LDA predicts that a bilayer of GaSe-type Ga2SSe (S-Ga-Ga-Se from the bottom) in AbbA BaaB stacking (stacking written from the bottom layer up, anion sites capitalized) (remark: not checked against measurements) has an interlayer spacing between the facing atomic planes of 3.101 Å, an electrostatic potential step (vacuum above minus below) of 411.3 mV, an interlayer shear mode of rigid layers of 14.2 cm-1 and an interlayer breathing mode of rigid layers of 27.9 cm-1.
rev-vdW-DF2 predicts that monolayer HfSSe on monolayer ZrS₂, Se-Hf-S from the bottom, in AbC AbC stacking (stacking sequence read from the bottom up, capital letters denote anions, lattice-matched by strain) (remark: not checked against measurements; sensitive to the choice of valence shells) has an interlayer spacing between the facing atomic planes of 2.965 Å.
r²SCAN+rVV10 predicts that a stack of two MoSSe monolayers with opposing dipoles (Se-Mo-S/S-Mo-Se) in the AbA BcB arrangement (out-of-plane pressure of 8 GPa, stacking labeled bottom to top, anions in uppercase) (remark: not checked against measurements) has an interlayer spacing between the facing atomic planes of 2.564 Å, an electrostatic potential step (vacuum above minus below) of -152.6 mV, an interlayer shear mode of rigid layers of 35.6 cm-1, an interlayer breathing mode of rigid layers of 65.0 cm-1, a splitting of the top two valence bands at K of 163 meV and a mean electrostatic potential at the upper layer's atoms minus the lower's of -148.9 mV.
optB86b-vdW gives a bilayer of GaSe-type Ga2SSe (Se-Ga-Ga-S from the bottom) on SnS2 in AbC AbbA stacking (stacking sequence read from the bottom up, capital letters denote anions, lattice-matched by strain) (remark: not checked against measurements; sensitive to the choice of valence shells) an interlayer spacing between the facing atomic planes of 3.073 Å.
r²SCAN+rVV10 predicts that monolayer SnSSe on monolayer SnS₂, S-Sn-Se from the bottom, in AbC AbC stacking (stacking sequence read from the bottom up, capital letters denote anions, lattice-matched by strain) (remark: not checked against measurements) has an interlayer spacing between the facing atomic planes of 3.019 Å, an electrostatic potential step (vacuum above minus below) of 303.1 mV, an interlayer shear mode of rigid layers of 18.9 cm-1, an interlayer breathing mode of rigid layers of 29.9 cm-1 and an electron transfer from the lower layer to the upper of 0.05 ×10¹² cm⁻².
r²SCAN+rVV10 predicts that a bilayer of GaSe-type GaInS2 (S-Ga-In-S from the bottom) on SnSe2 in AbC AccA stacking (stacking sequence read from the bottom up, capital letters denote anions, lattice-matched by strain) (remark: not checked against measurements) has an interlayer spacing between the facing atomic planes of 3.189 Å, an electrostatic potential step (vacuum above minus below) of -323.6 mV, an interlayer shear mode of rigid layers of 14.0 cm-1, an interlayer breathing mode of rigid layers of 27.2 cm-1 and an electron transfer from the lower layer to the upper of -0.91 ×10¹² cm⁻².